First-principles data

| Crystal | Symmetry | System | Functional | Remark | Result |
|---|---|---|---|---|---|
| InGaAl2N4 | P3m1 | - | PBE | doubtful | average high-frequency dielectric constant 5.793; long-wavelength refractive index n∞ averaged over polarisation directions 2.407 |
| ordered PbSe0.5Te0.5 | R-3m | - | PBEsol | - | lattice parameter a 4.436 Å; cell parameter along the c axis 21.71 Å; mass density 8.362 g cm⁻³; ⟨dNN⟩ 3.102 Å |
| In2 Mg2 O5 | C2/m | - | r2SCAN | doubtful | hole conductivity effective mass (directional harmonic mean) 1.679 m_0 |
| BaGaGeH | P3m1 | +1.5% biaxial strain in the (11-20) plane | PBE | doubtful | ⟨dNN⟩ 2.177 Å; shortest Ga–neighbor distance in the first coordination shell 1.757 Å; distance from gallium to the furthest atom in its first coordination sphere 1.757 Å |
| Mg1 O6 Zn5 | Cm | -3.6% (001) biaxial strain | PBE | - | lattice parameter a 16.45 Å; unit cell dimension b 3.175 Å; cell parameter along the c axis 5.452 Å; mass density 5.216 g cm⁻³; ⟨dNN⟩ 1.971 Å; shortest Zn–neighbor distance in the first coordination shell 1.974 Å |
| Si2 Sn1 | P3m1 | with the lattice vectors of GeSi2 | r2SCAN | doubtful: the gap is so narrow that the bands may be crossed or inverted | calculated smallest valence-to-conduction band gap at the same k-point 0.555 eV |
| K2 Se4 Si1 Zn1 | I-4 | - | PBE+D3(BJ)+U | - | calculated band gap 2.29 eV |
| B2NP | R3m | -1% biaxial strain in the (0001) plane | PET-MAD-S 1.6 (machine-learned potential) | - | strain-induced change in total energy 2.868 meV atom⁻¹; avg. in-plane stress (+ = tension) -5.107 GPa |
| Cr1 O6 Sr2 Ti1 | Fm-3m | - | r2SCAN | - | total magnetic moment per atom 0.20 μ_B/atom |
| SnSiO4 | P2 | - | BLYP | - | average volume per atom 17.9 Å3/atom |
| ZnGeTi2O6 | R3 | -2% biaxial strain in the (0001) plane | PBE | - | CBM effective mass 1.60 m_0 |
| Au2 Cd3 Ni3 | Pmmm | -0.8% (001) biaxial strain | PBE | without LO-TO splitting | highest Γ-point phonon frequency 192 cm^-1 |
| NaBiZr2O6 | R3 | - | PBEsol | - | average volume per atom 13.5 Å3/atom |
| ordered Sn0.5Ge0.5C7 | P-4m2 | (001)-plane biaxial strain: +1%, cell clamped out of plane | PBE | without LO-TO splitting | highest Γ-point phonon frequency 1167 cm^-1 |
| ordered Zn0.5Hg0.5Te | R3m | -2% (0001) biaxial strain | LDA | - | strain-induced change in total energy 6.906 meV atom⁻¹; avg. in-plane stress (+ = tension) -1.844 GPa |
| HfZrO4 | P-4m2 | +1.6% uniaxial strain along [110], other dimensions held | PBEsol | - | ⟨dNN⟩ 2.073 Å; shortest Zr–neighbor distance in the first coordination shell 2.079 Å; distance from zirconium to the furthest atom in its first coordination sphere 2.079 Å |
| LaLuO3 (lanthanum lutetium oxide) | P21/m | - | MACE-MPA-0 (machine-learned potential) | - | frequency of the lowest Γ-point optical mode (negative values denote imaginary frequencies) 72.76 cm^-1 |
| ordered Cd0.5Zn0.5Ga2O4 | F-43m | [110] axis strained uniaxially by +2.4% | PBEsol | - | calculated smallest valence-to-conduction band gap at the same k-point 1.899 eV |
| Nb1 O12 Ti5 | C2/m | -1.6% (001) biaxial strain | PET-MAD-S 1.6 (machine-learned potential) | - | average volume per atom 10.4 Å3/atom |
| ordered Hf0.5Zr0.5S2 | C2/m | (100)-plane biaxial strain: +1%, cell clamped out of plane | PBE+D3(BJ) | - | calculated smallest valence-to-conduction band gap at the same k-point 0.801 eV |
| O6 Pb1 Sr1 Ti2 | Amm2 | - | PBEsol | - | calculated smallest valence-to-conduction band gap at the same k-point 2.437 eV |
| Al1 As3 In2 | P-3m1 | - | vdW-DF-cx | - | frequency of the lowest Γ-point optical mode (negative values denote imaginary frequencies) 53.32 cm^-1 |
| WTaIrPt | Pmm2 | at 12 GPa | r2SCAN | - | lattice parameter a 2.758 Å; unit cell dimension b 4.495 Å; cell parameter along the c axis 4.847 Å; mass density 20.78 g cm⁻³; ⟨dNN⟩ 2.731 Å; shortest Ta–neighbor distance in the first coordination shell 2.734 Å |
| O6 Pb1 Sn1 Sr2 | P4/mmm | - | PBE | without LO-TO splitting | highest Γ-point phonon frequency 663 cm^-1 |
| Cr2WMoN4 | P3m1 | P3m1 order with 14% unlike pairs | MACE-MPA-0 (machine-learned potential) | - | C44 163.4 GPa; frequency of the highest optical mode at Γ in the computed cell 576.8 cm^-1; total energy minus that of the P3m1 configuration in which 9% of pairs are unlike 8.098 meV atom⁻¹ |
| CrNbO4 | I-4m2 | +1% biaxial strain in the (001) plane | r2SCAN | - | lattice parameter a 3.938 Å; cell parameter along the c axis 9.372 Å; mass density 4.773 g cm⁻³; ⟨dNN⟩ 1.982 Å; shortest Cr–neighbor distance in the first coordination shell 1.999 Å; distance from chromium to the furthest atom in its first coordination sphere 2.005 Å |
| K3 Nb1 O8 | I-42m | +2% (110) biaxial strain | HSE06@PBE | - | calculated band gap 5.15 eV |
| F7 Mn1 Pb1 Rb1 | Cmcm | - | PBE+U | - | formation energy -2.70 eV/atom |
| N3 Ta5 W1 | Cm | -3% (100) biaxial strain | PET-OMAD-S (machine-learned potential) | - | average volume per atom 12.5 Å3/atom |
| ordered FeSn0.5Si0.5 | P-6m2 | - | MACE-MPA-0 (machine-learned potential) | - | average volume per atom 15.0 Å3/atom |
| O6 Rb1 Sc1 Ti2 | I-42m | at 2.5 GPa | r2SCAN | - | hole conductivity effective mass (directional harmonic mean) 1.107 m_0 |
| ordered Na0.5Li0.5SbF6 | R-3m | -0.8% (10-10) biaxial strain | PBE | doubtful | hole conductivity effective mass (directional harmonic mean) 4.469 m_0 |